Simulation summary

- Pb2GeSiO8 (space group P-4m2): GGA-PBEsol theoretical density 3.497 g/cm3, ⟨dNN⟩ 1.727 Å, a 5.984 Å, c 8.530 Å, Pb-site bond length averaged over the 4 nearest neighbours 2.003 Å
- monoclinic In2GaAlAs4 (space group Cm, monoclinic): PBE+D3 (remark: doubtful: the gap is so narrow that the bands may be crossed or inverted) computed band gap Eg 0.13 eV
- Sb2S3 (diantimony trisulfide), atomically thin sheet, both in-plane lattice constants changed by +1%: PBEsol+D3 lowest zone-center optical phonon frequency (negative if imaginary) 58.81 cm⁻¹
- tetragonal HfNbO4 (space group I41/a, tetragonal): MACE-MPA-0 (machine-learned potential) (remark: without LO-TO splitting) highest Γ-point phonon frequency 628 cm⁻¹
- InGa2AlSb4 (space group Pmm2), at 6 GPa: GW (G₀W₀@PBE) computed lowest direct band-gap energy E_dir 1.219 eV
- tetragonal GeSi2 (space group I-4m2, tetragonal), -0.5% isotropic strain within the (001) plane: SCAN mean atomic volume 20.7 Å3/atom
- rhombohedral CoGe (cobalt monogermanide) (space group R-3m, rhombohedral): rev-vdW-DF2 total magnetic moment per atom 0.10 μ_B/atom
- monoclinic ZnCdIn4Se8 (space group C2, monoclinic), -0.5% [001] uniaxial strain: r²SCAN me* 0.15 m_0
- spinel cadmium aluminum sulfide: HSE06@PBE computed band gap Eg 3.51 eV; vs measured: CdAl2S4 (tetragonal, I-4): band gap = 4.2 eV (approximate)
- hexagonal Nb3VSe6 (space group P6322, hexagonal), +0.75% [1-100] uniaxial strain: GGA-PBEsol D(E) averaged from about 0.4 eV below to about 0.4 eV above EF 0.210 states/eV per atom, spin polarization near EF 61.95 %, highest spin magnetic moment among all atomic sites 1.748 μB, strain energy 0.468 meV per atom, tension-positive uniaxial stress 1.167 GPa
- tetragonal AuBi (space group P4/mmm, tetragonal): GGA-PBEsol theoretical density 14.63 g/cm3, a 3.433 Å, c 3.910 Å, Au-site bond length averaged over the 12 nearest neighbours 3.222 Å
- CaNi2As2 (space group I4/mmm): GGA-PBE mean atomic volume 16.9 Å3/atom
- trigonal PbGeCSi (space group P3m1, trigonal), -1.2% isotropic strain within the (0001) plane: PET-OMAD-S (machine-learned potential) strain energy 3.141 meV per atom, average of the two in-plane principal stresses (tension taken as positive) -2.208 GPa
- monoclinic Pt2Pd2GeSi (space group Cm, monoclinic): GGA-PBE D(E) averaged from about 0.4 eV below to about 0.4 eV above EF 0.322 states/eV per atom
- hexagonal KSrCO3F (space group P-6m2, hexagonal), +0.75% [0001] uniaxial strain: GGA-PBEsol static dielectric constant κ 12.2
- TiSiO4 (space group Cmmm): GGA-PBE mean atomic volume 9.4 Å3/atom
- tetragonal Sc2O2Se (space group I4/mmm, tetragonal): MACE-MPA-0 (machine-learned potential) mean atomic volume 14.9 Å3/atom
- cubic RuCoAl2 (space group Fm-3m, cubic): GGA-PBE a 5.869 Å, theoretical density 7.028 g/cm3, ⟨dNN⟩ 2.542 Å, shortest Ru–X distance (X in the first shell) 2.542 Å, d_max from Ru to its first coordination shell 2.542 Å
- BN (space group Fmm2), +2.4% uniaxial strain along [100], other dimensions held: rev-vdW-DF2 ⟨dNN⟩ 1.455 Å, shortest N–X distance (X in the first shell) 1.455 Å, d_max from N to its first coordination shell 1.473 Å
- monoclinic Ag (metallic silver) (space group C2/m, monoclinic), -2.4% isotropic strain within the (001) plane: GGA-PBE D(E) averaged from about 0.2 eV below to about 0.2 eV above EF 0.272 states/eV per atom, average Fermi velocity 14.01 10⁵ m/s, strain energy 7.062 meV per atom, average of the two in-plane principal stresses (tension taken as positive) -2.498 GPa
- tetragonal Ba2TiSnO6 (space group P4/mmm, tetragonal), -2% isotropic strain within the (110) plane: PET-MAD-S 1.6 (machine-learned potential) strain energy 12.38 meV per atom, average of the two in-plane principal stresses (tension taken as positive) -7.631 GPa
- trigonal HfSiC2 (space group P3m1, trigonal): DFT-LDA hole conductivity effective mass (directional harmonic mean) 1.040 m_0
- trigonal LaYO3 (lanthanum yttriate) (space group P3m1, trigonal), under 10 GPa: GGA-PBEsol lowest zone-center optical phonon frequency (negative if imaginary) 134.0 cm⁻¹, average ε∞ 4.812
- tetragonal ordered ZnSe0.25Te0.75 (space group P-4m2, tetragonal): PBE+D3 hole conductivity effective mass (directional harmonic mean) 0.191 m_0